DFT results

At the r2SCAN+rVV10 level, BaLaInS4 (P21/m) shows an atomic volume of 27.4 Å3/atom. At the r2SCAN shifted to the HSE06 gap level, Na3Nd2TbS6 (C2/m) shows a refractive index in the long-wavelength limit of 2.23, an optical dielectric constant of 4.98, a refractive index at 589 nm of 2.35, a long-wavelength birefringence of 0.123, a double refraction for 589 nm light of 0.151 and an Abbe's number of 14. At the r²SCAN level, Hf2CrAl3 (P63/mmc) shows a compression modulus of 123 GPa. At the r²SCAN level, Ca5Ir19P12 (P-62m) shows a compression modulus of 218 GPa. According to HSE, rubidium hexafluoroantimonate (R$\bar{3}$, #148) has a calculated electronic band gap of 7.75 eV. According to r²SCAN, Ba3Ga5 (Cmcm) has a n(Ba 5p) per atom summed over filled states of 5.9, an E$_F$-referenced center of mass of the occupied Ba 5p partial DOS of -13.89 eV, a n(Ga 4s) per atom summed over filled states of 1.3, an E$_F$-referenced center of mass of the occupied Ga 4s partial DOS of -5.86 eV, a n(Ga 4p) per atom summed over filled states of 2.5 and an E$_F$-referenced center of mass of the occupied Ga 4p partial DOS of -2.11 eV. At the r²SCAN level, La$_{10}$Sn$_3$As$_3$ (P$\bar{6}$2m, #189) shows a shortest La–La distance of 3.07 Å, a closest La–As contact distance of 3.09 Å and a closest La–Sn contact distance of 3.18 Å. According to r²SCAN, LaPtZn$_2$ (Cmcm, #63) has a closest Pt–Zn contact distance of 2.67 Å and a closest La–Pt contact distance of 2.85 Å. At the r²SCAN level, Y$_2$TaRh$_4$Ge$_3$ (P$\bar{4}$m2, #115) shows a DOS at the Fermi level (SOC included) of 0.50 per eV per atom. At the r2SCAN+U level, Ba2MnPdO6 (R-3m) shows a n(O 2p) per atom summed over filled states of 5.1 and an oxygen 2p band centre (filled states only, valence band top at zero) of -2.54 eV. At the r²SCAN level, MoCrB (Pnma) shows an E$_{form}$ of -0.32 eV/atom. According to r2SCAN+rVV10, KLi$_2$Br$_3$ (Immm, #71) has an E$_{form}$ of -1.80 eV/atom. According to r²SCAN, Ba$_2$AgIrO$_6$ (Fm$\bar{3}$m, #225) has a R(450 nm) of 32 %, a R(550 nm) of 27 %, a R(633 nm) of 22 % and a R(650 nm) of 21 %. According to r2SCAN+rVV10, C$_{10}$H$_{18}$N$_4$O$_2$ (P2$_1$2$_1$2, #18) has an energy separation between the two highest valence bands of 0.14 eV. According to r²SCAN, Sc$_5$Ga$_2$As (Amm2, #38) has an EFG V$_{zz}$ (As) of 6.77 ×10²¹ V/m², a η$_Q$(As) of 0.27, a magnitude of the As quadrupole coupling constant of 50.9 MHz and a highest nuclear quadrupole resonance frequency of arsenic of 25.8 MHz. According to r²SCAN, TiMo$_2$Ga (Ama2, #40) has a real dielectric function ε$_1$(633 nm) of 2.5 and an Im(ε) at 633 nm of 30.